Calculated properties

BaAu6Si2 [P4/mmm]; r²SCAN; plasma frequency: 4.77 eV; rms Fermi velocity: 9.03 ×10⁵ m/s; resistivity times mean free path: 20.6 ×10⁻¹⁶ Ω m²; lowest plasma frequency: 4.26 eV; highest plasma frequency: 5.65 eV; resistivity times mean free path along best axis: 14.6 ×10⁻¹⁶ Ω m²
Pd6Ge2Si [P-62m]; r²SCAN; plasma frequency: 4.65 eV; rms Fermi velocity: 7.62 ×10⁵ m/s; resistivity times mean free path: 17.8 ×10⁻¹⁶ Ω m²; lowest plasma frequency: 4.45 eV; highest plasma frequency: 5.03 eV; resistivity times mean free path along best axis: 14.8 ×10⁻¹⁶ Ω m²
TaNb14In [P4/mmm]; r²SCAN; plasma frequency: 5.20 eV; rms Fermi velocity: 4.06 ×10⁵ m/s; resistivity times mean free path: 8.19 ×10⁻¹⁶ Ω m²
Mg7Ga2Al2 [C2/m]; r²SCAN; plasma frequency: 5.82 eV; rms Fermi velocity: 8.41 ×10⁵ m/s; resistivity times mean free path: 13.1 ×10⁻¹⁶ Ω m²; lowest plasma frequency: 5.38 eV; highest plasma frequency: 6.25 eV; resistivity times mean free path along best axis: 11.8 ×10⁻¹⁶ Ω m²
Hf4MoZn3 [P4/mmm]; r²SCAN; plasma frequency: 3.53 eV; rms Fermi velocity: 4.11 ×10⁵ m/s; resistivity times mean free path: 17.2 ×10⁻¹⁶ Ω m²; lowest plasma frequency: 2.53 eV; highest plasma frequency: 3.94 eV; resistivity times mean free path along best axis: 14.3 ×10⁻¹⁶ Ω m²
Mn2CoPt5 [Pbam]; r²SCAN; plasma frequency: 3.56 eV; rms Fermi velocity: 3.84 ×10⁵ m/s; resistivity times mean free path: 16.5 ×10⁻¹⁶ Ω m²; lowest plasma frequency: 2.89 eV; highest plasma frequency: 3.87 eV; resistivity times mean free path along best axis: 14.0 ×10⁻¹⁶ Ω m²
Pd6Cu5Si [Cmmm]; r²SCAN; plasma frequency: 4.42 eV; rms Fermi velocity: 6.79 ×10⁵ m/s; resistivity times mean free path: 18.1 ×10⁻¹⁶ Ω m²; lowest plasma frequency: 4.17 eV; highest plasma frequency: 4.86 eV; resistivity times mean free path along best axis: 14.9 ×10⁻¹⁶ Ω m²
NbPt9Al2 [P4/mmm]; r²SCAN; plasma frequency: 2.73 eV; rms Fermi velocity: 3.26 ×10⁵ m/s; resistivity times mean free path: 23.6 ×10⁻¹⁶ Ω m²; lowest plasma frequency: 2.71 eV; highest plasma frequency: 2.76 eV; resistivity times mean free path along best axis: 23.3 ×10⁻¹⁶ Ω m²
GaZr4N3 [P63/mmc]; r²SCAN; plasma frequency: 2.95 eV; rms Fermi velocity: 4.35 ×10⁵ m/s; resistivity times mean free path: 26.0 ×10⁻¹⁶ Ω m²; lowest plasma frequency: 2.93 eV; highest plasma frequency: 3.00 eV; resistivity times mean free path along best axis: 24.7 ×10⁻¹⁶ Ω m²
Ca3Pa2PuP6 [C2/m]; r²SCAN; plasma frequency: 1.47 eV; rms Fermi velocity: 1.90 ×10⁵ m/s; resistivity times mean free path: 48.4 ×10⁻¹⁶ Ω m²; lowest plasma frequency: 1.27 eV; highest plasma frequency: 1.69 eV; resistivity times mean free path along best axis: 39.1 ×10⁻¹⁶ Ω m²
Mg6Sb2N [Fm-3m]; r²SCAN; plasma frequency: 3.43 eV; rms Fermi velocity: 4.07 ×10⁵ m/s; resistivity times mean free path: 20.4 ×10⁻¹⁶ Ω m²
Sr2Pt6BAs [I4mm]; r²SCAN; plasma frequency: 3.58 eV; rms Fermi velocity: 7.34 ×10⁵ m/s; resistivity times mean free path: 29.0 ×10⁻¹⁶ Ω m²; lowest plasma frequency: 3.30 eV; highest plasma frequency: 4.08 eV; resistivity times mean free path along best axis: 22.0 ×10⁻¹⁶ Ω m²
Sr2PdAg3Sn4 [P-4m2]; r²SCAN; plasma frequency: 5.05 eV; rms Fermi velocity: 7.31 ×10⁵ m/s; resistivity times mean free path: 14.8 ×10⁻¹⁶ Ω m²; lowest plasma frequency: 3.35 eV; highest plasma frequency: 5.71 eV; resistivity times mean free path along best axis: 11.8 ×10⁻¹⁶ Ω m²
CuIn2S4 [Fd-3m]; r²SCAN; plasma frequency: 2.16 eV; rms Fermi velocity: 2.55 ×10⁵ m/s; resistivity times mean free path: 28.1 ×10⁻¹⁶ Ω m²
Mg4Zn3Ga [R-3m]; r²SCAN; plasma frequency: 8.52 eV; rms Fermi velocity: 12.9 ×10⁵ m/s; resistivity times mean free path: 8.98 ×10⁻¹⁶ Ω m²; lowest plasma frequency: 8.51 eV; highest plasma frequency: 8.54 eV; resistivity times mean free path along best axis: 8.97 ×10⁻¹⁶ Ω m²
Hf2IrB2 [P4/mbm]; r²SCAN; plasma frequency: 4.30 eV; rms Fermi velocity: 5.11 ×10⁵ m/s; resistivity times mean free path: 14.3 ×10⁻¹⁶ Ω m²; lowest plasma frequency: 3.23 eV; highest plasma frequency: 5.89 eV; resistivity times mean free path along best axis: 7.98 ×10⁻¹⁶ Ω m²